Calculated properties

compound	system	theory	R(C-H) in the transition-state geometry, new bond [Å]	TS bond length of the In–C bond that is cleaved [Å]	TS bond length of the In–H bond that is cleaved [Å]	lower bound on the imaginary mode frequency at the first-order saddle point [1/cm]
InN(0001) with co-adsorbed H on surrounding sites	reaction C2H5* + H* → C2H6(g) (recombinative desorption) at two neighbouring top atoms (In-C2H5 and In-H), H on three top atoms in four, 1.30 nm² cell	r2SCAN+rVV10	1.57	2.40	1.97	1298